When Ti3AuC (space group P21/m) is calculated with r²SCAN, the ħω_p is 2.37 eV, the Fermi-surface rms average of vF is 2.29 ×10⁵ m/s, the ρ0λ product is 21.6 ×10⁻¹⁶ Ω m², the minimum plasma frequency is 1.40 eV, the largest intraband plasma frequency is 3.35 eV and the product of resistivity and electron mean free path along the most favourable axis is 11.6 ×10⁻¹⁶ Ω m².
We ran r2SCAN+rVV10 on monoclinic Rb2Mg2S3 (space group #12) and found that its ∂Eg/∂p is 94.9 meV/GPa, its computed ∂Eg/∂(ln V) is -2.98 eV, its computed direct band gap deformation potential ∂Eg,dir/∂ln V is -3.08 eV and its incompressibility K is 31.4 GPa.
We ran r2SCAN+U on monoclinic LiCrP2O7 (space group #4) and found that its electron occupation of the 3d subshell per chromium atom is 4.0, its mean energy of the filled chromium 3d states measured from the valence band edge is -2.31 eV, its electron occupation of the 3p subshell per phosphorus atom is 1.1, its mean energy of the filled phosphorus 3p states measured from the valence band edge is -6.13 eV, its electron occupation of the 2p subshell per oxygen atom is 5.0 and its mean energy of the filled oxygen 2p states measured from the valence band edge is -3.79 eV.
When monoclinic Ba2Ag2Se3 (space group #12) is calculated with r2SCAN+rVV10, the electron occupation of the 4d subshell per silver atom is 9.9, the mean energy of the filled silver 4d states measured from the valence band edge is -3.56 eV, the electron occupation of the 5p subshell per barium atom is 6.0, the mean energy of the filled barium 5p states measured from the valence band edge is -12.77 eV, the electron occupation of the 4p subshell per selenium atom is 5.2 and the mean energy of the filled selenium 4p states measured from the valence band edge is -2.04 eV.
When rhombohedral K2HgBrCl3 (space group #166) is calculated with r2SCAN+rVV10, the electron occupation of the 3p subshell per chlorine atom is 5.7 and the mean energy of the filled chlorine 3p states measured from the valence band edge is -1.05 eV.
We ran r²SCAN on tetragonal Ni5InSb (space group #123) and found that its Ni–Sb nearest-neighbor distance is 2.51 Å, its Ni–In nearest-neighbor distance is 2.60 Å and its shortest Ni–Ni bond length is 2.60 Å.
We ran r²SCAN on tetragonal ScZr2P2 (space group #127) and found that its magnitude of the Zr quadrupole coupling constant is 24.3 MHz, its maximum zirconium nuclear quadrupole resonance (NQR) frequency is 7.28 MHz, its phosphorus electric field gradient (Vzz) is 1.43 ×10²¹ V/m² and its ηQ(P) is 0.64.
We ran r2SCAN+rVV10 on monoclinic ordered AgTe0.5SeS0.5 (space group #9) and found that its computed minimum direct energy gap is 0.61 eV and its computed band-gap energy (incl. SOC) is 0.46 eV.